First-principles data

Formula & Symmetry & System & Functional & Remark & Result \\
\hline
Ca2CdO3 & Immm & (001)-oriented surface, slab thickness = 20.0 Å & PBEsol & - & calculated band gap 1.52 eV \\
Ni3Bi2Se2 & C2/m & Pt substituting for Ni (site 1 of 3), 1 in 12 & r2SCAN & - & lattice parameter along the a axis 11.30 Å; lattice constant b 8.269 Å; length of lattice vector c 8.097 Å; mean dopant–neighbour distance over the 2 closest atoms 2.441 Å; lattice volume change on a per-atom basis 1.508 % \\
AgCu2Al & Pmmn & - & PBEsol & - & cell volume per atom 13.4 A^3/atom \\
Ba5LaO6 & C2/m & neutral Ba vacancy (site 1 of 3), 36-atom cell, from the pure elements & MACE-MPA-0 (machine-learned potential) & - & formation energy 0.77 eV \\
NbS2H & - & Te substituting for S in a sheet, 1 in 18 & PET-OMat-S (machine-learned potential) & - & substitution energy E_sub 0.65 eV \\
ScZrSe & P4/nmm & (100)-oriented surface, slab thickness = 11.3 Å & PBEsol & - & surface energy σ 1.40 J m-2 \\
Sr3MgPd3 & Cmcm & - & r2SCAN & - & Debye characteristic temperature from elastic data 222.5 K \\
LaNiGe & P4/nmm & neutral Ge monovacancy, 24-atom supercell, elemental reference states & PET-MAD-S 1.6 (machine-learned potential) & - & formation energy 2.61 eV \\
ScZrNi2 & Fm-3m & (110) surface, 11.1 Å film & LDA+SOC & - & DOS within ~0.2 eV of EF 0.891 states/eV per atom \\
Ge9C & Cm & neutral H in an interstitial position, 30 atoms/cell & GFN1-xTB (tight binding) & - & DOS within ~0.4 eV of EF 0.154 states/eV per atom \\
ZrTa2MoS8 & Pmm2 & neutral S monovacancy (next to 1 Ta and 2 Zr), 24 atoms/cell & r²SCAN+rVV10 & - & average displacement of first-nearest-neighbor atoms away from the defect site 0.196 Å; largest host-atom relaxation distance 0.429 Å \\
Pd8AuIn2 & C2/m & (001)-oriented surface, slab thickness = 18.1 Å & PBEsol & - & DOS within ~0.2 eV of EF 0.619 states/eV per atom \\
Ti2Sn3Se10 & C2/m & sheet, 1 layer & MS1 & doubtful & DOS within ~0.2 eV of EF 0.202 states/eV per atom \\
Rh4Ni & I4/mmm & neutral Rh monovacancy (next to 4 Ni and 8 Rh), 25 atoms/cell & HSE03 & - & DOS within ~0.4 eV of EF 1.013 states/eV per atom \\
Nb2WMoSe8 & P3m1 & Cr substituting for Nb (site 1 of 2), 1-in-8 replacement & r²SCAN+rVV10 & - & lattice parameter along the a axis 3.374 Å; length of lattice vector c 26.07 Å; mean dopant–neighbour distance over the 6 closest atoms 2.529 Å; lattice volume change on a per-atom basis -0.242 % \\
ordered Ta0.5Nb1.5O5 & Pm & - & rSCAN & doubtful: it includes the strain energy of another functional's geometry & ΔE_mix vs. Pbam Ta2O5 and Pbam Nb2O5 0.300 meV/atom \\